{"formula": "Al2Ga2Rh3", "sg": "R-3m", "case": "Sn_{Al}, on 1 of 8 sublattice sites", "xc": "r2SCAN", "substitution energy [eV]": 1.4}
{"formula": "PdHf2Ge2", "sg": "P4/mbm", "case": "As_{Ge}, on 1 of 12 sublattice sites", "xc": "PET-OMat-S (machine-learned potential)", "substitution energy [eV]": 0.1}
{"formula": "In2Ga5P2As5", "sg": "P1", "case": "Cd substituting for In (next to 4 As), 1 in 4", "xc": "WC", "remark": "doubtful: it includes the strain energy of another functional's geometry", "substitution energy [eV]": 0.7}
{"formula": "Ga8TeSe3S4", "sg": "P1", "case": "P_{Se} (site 2 of 3), on 1 of 6 sublattice sites", "xc": "mBEEF", "remark": "doubtful: it includes the strain energy of another functional's geometry", "substitution energy [eV]": 1.7}
{"formula": "ordered Mg0.5Zn0.5Ag", "sg": "Fm-3m", "case": "Au_{Mg}, on 1 of 8 sublattice sites", "xc": "PET-MAD-S 1.6 (machine-learned potential)", "substitution energy [eV]": 0.6}
{"formula": "Cu3Au-type Cu3Pd", "case": "Sn_{Pd}, on 1 of 8 sublattice sites", "xc": "PBEsol", "substitution energy [eV]": 0.0}
{"formula": "Sn2ZrSc3N2", "sg": "P3m1", "case": "Nb_{Zr}, on 1 of 4 sublattice sites", "xc": "PBEsol", "substitution energy [eV]": 1.0}
{"formula": "sillimanite (Al2SiO5)", "sg": "Pnma", "case": "Mn_{Al} (6-fold site), on 1 of 8 sublattice sites", "xc": "r2SCAN", "substitution energy [eV]": 3.4}
{"formula": "hexagonal Ta2N", "sg": "P-31m", "case": "W_{Ta}, on 1 of 18 sublattice sites", "xc": "HSE06", "substitution energy [eV]": 1.5}
{"formula": "SnHgLi2Te4", "sg": "I-42m", "case": "Au_{Hg}, on 1 of 4 sublattice sites", "xc": "r2SCAN", "substitution energy [eV]": 1.0}
{"formula": "delafossite PdCoO2", "sg": "R-3m", "case": "C substituting for O, 1 in 14", "xc": "PBEsol", "substitution energy [eV]": 3.8}
{"formula": "Ta2AlC MAX phase", "sg": "P63/mmc", "case": "In substituting for Ta, 1 in 16", "xc": "r2SCAN", "substitution energy [eV]": 3.6}
{"formula": "Zn3HgS3Te", "sg": "P3m1", "case": "P_{S} (next to 3 Hg and 1 Zn), on 1 of 12 sublattice sites", "xc": "PET-OMat-S (machine-learned potential)", "substitution energy [eV]": 1.0}
{"formula": "Zn2Ni6N", "sg": "P4/mmm", "case": "Co_{Zn}, on 1 of 8 sublattice sites", "xc": "r2SCAN", "substitution energy [eV]": 0.9}
{"formula": "IrRb2O2F4", "sg": "C2/m", "case": "S_{O}, on 1 of 8 sublattice sites", "xc": "r2SCAN+rVV10", "remark": "doubtful: it includes the strain energy of another functional's geometry", "substitution energy [eV]": 2.0}
{"formula": "PdCo4Ti5", "sg": "P4/mmm", "case": "Ru_{Co} (13-fold site), on 1 of 16 sublattice sites", "xc": "PET-OMat-S (machine-learned potential)", "substitution energy [eV]": -0.6}